Computed values

At the GGA-PBE level, neutral Rh on the Ru site (RhRu) (next to 12 Ru) in Ru3Rh [P-6m2, no. 187] (supercell size: 36 atoms) shows a near-Fermi-level density of states (DOS, window half-width ≈ 0.4 eV) of 0.961 states/eV per atom.